Calculated properties

DFT-LDA predicts that Rh (Fm-3m) has a near-Fermi-level density of states (DOS, window half-width ≈ 0.4 eV) of 1.343 states/eV per atom.
WC gives B2 RuSc a near-Fermi-level density of states (DOS, window half-width ≈ 0.4 eV) of 0.908 states/eV per atom.